V6C2N [P-31m]; r²SCAN; C11: 466 GPa; C12: 186 GPa; C13: 166 GPa; C33: 489 GPa; C44: 151 GPa; C15: 24.0 GPa
CsErZnTe3 [Cmcm]; r2SCAN+rVV10; C44: 8.6 GPa; C55: 18.7 GPa; C66: 15.7 GPa
Ca4MnO5 [I4/m]; r2SCAN+U; C16: -2.7 GPa
NaScSi2O6 [C2/c]; r²SCAN; C44: 59.2 GPa; C55: 48.1 GPa; C66: 85.3 GPa; C15: 13.2 GPa; C25: 6.8 GPa; C35: 12.0 GPa
Sc3AsSe2 [C2/m]; r²SCAN; C46: 20.3 GPa
OsO3F2 [P2_1/c]; r2SCAN+rVV10; C44: 21.8 GPa; C55: 21.1 GPa; C66: 18.5 GPa; C15: 3.6 GPa; C25: -0.9 GPa; C35: 2.6 GPa
MgCo6P4 [P-6m2]; r²SCAN; C11: 371 GPa; C12: 122 GPa; C13: 151 GPa; C33: 329 GPa; C44: 85.3 GPa
NiPd2Se6 [C2/m]; r2SCAN+rVV10; C11: 39.2 GPa; C12: 19.4 GPa; C13: 20.1 GPa; C22: 118 GPa; C23: 49.8 GPa; C33: 119 GPa